Simulation summary

According to r2SCAN with HSE06's shift, glassy 49PbO-51TeO2 (mol%) (remark: a learned potential made the glass) has a calculated E_Tauc of 3.45 eV and an index of refraction (n) for 633 nm light of 2.187.
According to r2SCAN with HSE06's shift, glassy Si0.58Mg0.37Zr0.05O1.145N0.323 (remark: a learned potential made the glass) has a calculated E_Tauc of 4.58 eV and an index of refraction (n) for 633 nm light of 1.715.
According to r2SCAN with HSE06's shift, glassy Hf0.77Al0.15Zr0.08O1.353N0.382 (remark: a learned potential made the glass) has a calculated E_Tauc of 3.94 eV and an index of refraction (n) for 633 nm light of 2.214.
According to r2SCAN with HSE06's shift, glassy Si13Sb32Te55 (remark: a learned potential made the glass; this method failed a lab check: Tauc gap, between like materials) has a calculated E_Tauc of 0.850 eV.
According to r2SCAN with HSE06's shift, glassy Ge16Sb19Te22S43 (remark: a learned potential made the glass; this method failed a lab check: Tauc gap, between like materials) has a calculated E_Tauc of 1.27 eV.
At the r2SCAN with HSE06's shift level, glassy Ge23Sb15Te53S9 (remark: a learned potential made the glass; this method failed a lab check: Tauc gap, between like materials) shows a calculated E_Tauc of 0.572 eV.
At the r2SCAN with HSE06's shift level, glassy Si25Se75 (remark: a learned potential made the glass; this method failed a lab check: Tauc gap, between like materials) shows a calculated E_Tauc of 2.04 eV.
At the r2SCAN with HSE06's shift level, amorphous Sn52Ga31W17 oxide (remark: a learned potential made the glass) shows a calculated E_Tauc of 3.45 eV and an index of refraction (n) for 633 nm light of 2.028.
At the r2SCAN with HSE06's shift level, glassy 62HfO2-38SrO (mol%) (remark: a learned potential made the glass) shows a calculated E_Tauc of 5.45 eV and an index of refraction (n) for 633 nm light of 1.952.
According to r2SCAN with HSE06's shift, glassy Si0.7B0.16Ca0.14O0.532N0.832 (remark: a learned potential made the glass) has a calculated E_Tauc of 4.86 eV and an index of refraction (n) for 633 nm light of 1.802.
At the r2SCAN with HSE06's shift level, glassy 67.5SiO2-18.5Na2O-13.9B2O3 (mol%) (remark: a learned potential made the glass) shows a calculated E_Tauc of 6.52 eV and an index of refraction (n) for 633 nm light of 1.477.
At the r2SCAN with HSE06's shift level, amorphous Ge27In15Te58 (remark: a learned potential made the glass; this method failed a lab check: Tauc gap, between like materials) shows a calculated E_Tauc of 0.477 eV.
At the r2SCAN with HSE06's shift level, glassy 38.9La2O3-61.1TiO2 (mol%) (remark: a learned potential made the glass) shows a calculated E_Tauc of 4.54 eV and an index of refraction (n) for 633 nm light of 2.129.
At the r2SCAN with HSE06's shift level, glassy Si0.48Al0.34Ca0.18O0.986N0.443 (remark: a learned potential made the glass) shows a calculated E_Tauc of 5.20 eV and an index of refraction (n) for 633 nm light of 1.747.
According to r2SCAN with HSE06's shift, amorphous Y39Hf31Zr30 oxynitride with 29% N (remark: a learned potential made the glass) has a calculated E_Tauc of 3.52 eV and an index of refraction (n) for 633 nm light of 2.291.
According to r2SCAN with HSE06's shift, glassy Si0.64Al0.31Y0.05O0.593N0.818 (remark: a learned potential made the glass) has a calculated E_Tauc of 4.84 eV and an index of refraction (n) for 633 nm light of 1.889.
At the r2SCAN with HSE06's shift level, glassy Al0.61Si0.39O1.407N0.192 (remark: a learned potential made the glass) shows a calculated E_Tauc of 5.54 eV and an index of refraction (n) for 633 nm light of 1.659.
At the r2SCAN with HSE06's shift level, glassy 48SiO2·52TeO2 (remark: a learned potential made the glass) shows a calculated E_Tauc of 3.82 eV and an index of refraction (n) for 633 nm light of 1.856.
According to r2SCAN with HSE06's shift, amorphous Hf86Y14 oxynitride with 22% N (remark: a learned potential made the glass) has a calculated E_Tauc of 3.88 eV and an index of refraction (n) for 633 nm light of 2.255.
According to r2SCAN with HSE06's shift, amorphous Sn57Si29W14 oxide (remark: a learned potential made the glass) has a calculated E_Tauc of 3.72 eV and an index of refraction (n) for 633 nm light of 1.839.
At the r2SCAN with HSE06's shift level, glassy Ge17Te64Se19 (remark: a learned potential made the glass; this method failed a lab check: Tauc gap, between like materials) shows a calculated E_Tauc of 0.776 eV.
At the r2SCAN with HSE06's shift level, glassy Al0.45Si0.39B0.16O0.778N0.611 (remark: a learned potential made the glass) shows a calculated E_Tauc of 5.16 eV and an index of refraction (n) for 633 nm light of 1.793.
According to r2SCAN with HSE06's shift, glassy 50Sc2O3·50Y2O3 (remark: a learned potential made the glass) has a calculated E_Tauc of 5.39 eV and an index of refraction (n) for 633 nm light of 2.034.
According to r2SCAN with HSE06's shift, amorphous Zn56Ga37W7 oxide (remark: a learned potential made the glass) has a calculated E_Tauc of 3.24 eV and an index of refraction (n) for 633 nm light of 1.988.
According to r2SCAN with HSE06's shift, glassy 82.8SnO2·7.5Ga2O3·9.7HfO2 (remark: a learned potential made the glass) has a calculated E_Tauc of 2.53 eV and an index of refraction (n) for 633 nm light of 2.075.
According to r2SCAN with HSE06's shift, amorphous Ti55La45 oxide (remark: a learned potential made the glass) has a calculated E_Tauc of 4.45 eV and an index of refraction (n) for 633 nm light of 2.187.
At the r2SCAN with HSE06's shift level, glassy Ge37As16Se22S25 (remark: a learned potential made the glass; this method failed a lab check: Tauc gap, between like materials) shows a calculated E_Tauc of 1.08 eV.
According to r2SCAN with HSE06's shift, glassy 57Al2O3-43Ta2O5 (mol%) (remark: a learned potential made the glass) has a calculated E_Tauc of 4.90 eV and an index of refraction (n) for 633 nm light of 1.913.
According to r2SCAN with HSE06's shift, glassy 76SiO2·24ZrO2 (remark: a learned potential made the glass) has a calculated E_Tauc of 5.95 eV and an index of refraction (n) for 633 nm light of 1.616.
At the r2SCAN with HSE06's shift level, glassy Hf0.63Zr0.37O1.217N0.522 (remark: a learned potential made the glass) shows a calculated E_Tauc of 3.48 eV and an index of refraction (n) for 633 nm light of 2.366.
According to r2SCAN with HSE06's shift, amorphous Si61Y39 oxynitride with 45% N (remark: a learned potential made the glass) has a calculated E_Tauc of 4.59 eV and an index of refraction (n) for 633 nm light of 1.947.
At the r2SCAN with HSE06's shift level, glassy 46.7SnO2-17.3In2O3-16Ga2O3-20SiO2 (mol%) (remark: a learned potential made the glass) shows a calculated E_Tauc of 2.86 eV and an index of refraction (n) for 633 nm light of 1.948.